First-principles data

Cd8S7Se (R3m), S_i^0, 48-atom supercell, referenced to the pure elements / r²SCAN+SOC (remark: doubtful: it includes the strain energy of another functional's geometry) / E_form 1.71 eV
HfMn3Pt12 intermetallic (P4/mmm), Va_Pt^0 (site 3 of 5), 32-atom supercell, referenced to the pure elements / DFT (PBEsol) / E_form 2.13 eV
hafnium zirconium aluminum carbide HfZr3Al2C2 (P3m1), Al_i^0, 32-atom supercell, referenced to the pure elements / r²SCAN-L / E_form -1.06 eV
sodium magnesium aluminum fluoride Na2MgAlF7 (Imma), Va_Na^0 (4-fold site), 44-atom supercell, referenced to the pure elements / r²SCAN+D4 / E_form 7.22 eV